Computed values

AsP3Te6 (space group Cm, No. 8) by DFT-LDA (remark: doubtful: it includes the strain energy of another functional's geometry) => energy of mixing from As2Te3 and P2Te3 in the C2/m structure -1.721 meV/atom